Calculated properties

compound	space group	system	experiment	functional	remark	result
AgAl4PtRu2	R-3m	-	-	PBE	-	ρ 8.895 g/cm3; average nearest-neighbor distance ⟨d_NN⟩ 2.613 angstrom; a-axis length 4.323 angstrom; lattice constant c 21.21 angstrom; mean bond length between the Pt site and its 8 nearest neighbours 2.629 angstrom
Ge2InSbTe5	P3m1	ordered P3m1 structure with 30% unlike-atom pairs	-	r2SCAN+rVV10	-	D(E) averaged from about 0.4 eV below to about 0.4 eV above E_F 0.238 states/eV per atom; relative energy taking the P3m1 atomic ordering with 20% unlike-species pairs as zero 2.183 meV atom⁻¹
Co9Mo	P-6m2	+1.6% biaxial (0001) strain at constant perpendicular cell length	-	PBEsol	-	magnetic moment per atom 1.36 Bohr magnetons per atom
NbRu	R-3m	-	-	LDA	-	D(E) averaged from about 0.2 eV below to about 0.2 eV above E_F 1.241 states/eV per atom; ⟨v_F⟩ 4.356 10⁵ m/s
NiPt	P4/mmm	lattice fixed to that of NiFe	unstrained NiPt (disordered, Fm-3m): saturation moment per atom 0.25 μB (disordered, vibrating sample magnetometer)	PBEsol	-	magnetic moment per atom 0.00 Bohr magnetons per atom
Ge3Ni2Pd2Si	Pm	-	-	PBEsol	-	smallest first-neighbour distance of germanium 2.390 angstrom; maximum distance from Ge to its first-shell neighbors 2.848 angstrom
BN2Sb	R3	lattice fixed to that of AlBN2	-	LDA	-	hole eff. mass (directional harmonic avg.) 0.872 m_0
GeO8Si3	C2	-	-	LDA	-	atomic volume 13.7 Å^3/atom
Ce2LuO6Y	Pm	-	-	r2SCAN	doubtful	hole eff. mass (directional harmonic avg.) 7.227 m_0
FePt	Pm-3m	on the lattice of FeNi	unstrained FePt (chemically ordered): ordered moment 2.8 μB (for Fe, neutron diffraction)	r2SCAN	-	D(E) averaged from about 0.2 eV below to about 0.2 eV above E_F 0.876 states/eV per atom; ⟨v_F⟩ 4.347 10⁵ m/s; spin polarization near E_F -80.18 %; max. atomic spin moment m_s 2.941 Bohr magnetons
BaLaO6Sn2	R32	at 12 GPa	-	PBE	-	atomic volume 14.0 Å^3/atom
HfN4Si2	P2_1/m	-	-	LDA	doubtful: it includes the strain energy of another functional's geometry	heat of formation -1.66 eV/atom
NW	P6_3/mmc	-	NW (hexagonal, P-6m2): density 15940 kg/m³	PBE	-	ρ 15.96 g/cm3; average nearest-neighbor distance ⟨d_NN⟩ 2.180 angstrom; a-axis length 2.860 angstrom; lattice constant c 11.62 angstrom; minimum nearest-neighbour distance for W 2.160 angstrom
Ge4Ni2PdPt	Pm	+0.75% isotropic strain within the (001) plane	-	PBEsol	-	atomic volume 14.8 Å^3/atom
Sn8SSe3Te4	C2/m	-	-	PET-MAD-S 1.6 (machine-learned potential)	-	lowest zone-center optical phonon frequency (negative if imaginary) -69.73 1/cm
Co2CuNi	Cm	-	-	LDA	-	a-axis length 8.916 angstrom; unit-cell parameter b 2.433 angstrom; lattice constant c 4.247 angstrom; ρ 9.725 g/cm3; average nearest-neighbor distance ⟨d_NN⟩ 2.394 angstrom; β (conventional cell) 117.1 deg
Cd3Te4Zn	Cm	-	-	PET-OMAD-S (machine-learned potential)	-	atomic volume 32.6 Å^3/atom
Se5TaV	I4mm	at 1 GPa	-	vdW-DF-cx	-	D(E) averaged from about 0.2 eV below to about 0.2 eV above E_F 0.631 states/eV per atom; spin polarization near E_F 6.88 %
Br2O5Ru2Sr3	I4/mmm	-	-	MACE-MPA-0 (machine-learned potential)	-	atomic volume 17.7 Å^3/atom
LaMnO3	R-3c	nonmagnetic calculation	-	PBEsol	-	ΔE vs. FM start 857.7 meV per Mn atom
InNa7O4	C2/m	-	-	PBE	-	D(E) averaged from about 0.4 eV below to about 0.4 eV above E_F 0.194 states/eV per atom
tetragonal O3PbV	-	↑↓↑↓ spin stacking of (100) planes	-	r2SCAN	doubtful: it includes the strain energy of another functional's geometry	total energy referenced to the ferromagnetically initialised calculation -9.01 meV per V atom
MnS2	Pa-3	-	-	PBEsol	-	atomic volume 13.5 Å^3/atom
Se2Zr	-	nanosheet	-	PBE+SOC	-	E_vac − E_VBM 5.42 eV